DFT results

C36 ZrFe2 (P63/mmc) | r2SCAN | magnetization M: 1.21 μ_B/atom [lab value: ZrFe2 (C15, Fd-3m): saturation moment per atom 1.07 μB (4.2 K)]
tetragonal NdPt2In7 (I4/mmm) | r2SCAN+rVV10 (remark: 4f moments left out) | magnetization M: 0.00 μ_B/atom
Zr3S (Cmcm) | r2SCAN | magnetization M: 0.00 μ_B/atom
hexagonal Rh2Al5 (P63/mmc) | r2SCAN | magnetization M: 0.00 μ_B/atom
chalcopyrite CdSnP2 (I-42d) | r2SCAN | magnetization M: 0.00 μ_B/atom
orthorhombic perovskite BaPuO3 | r2SCAN (remark: the magnetic order is undecided) | magnetization M: 0.80 μ_B/atom
rhombohedral HgP (R-3m) | r2SCAN | magnetization M: 0.00 μ_B/atom
M23C6-type Mo2Cr21C6 | r2SCAN (remark: the magnetic order is undecided) | magnetization M: 0.04 μ_B/atom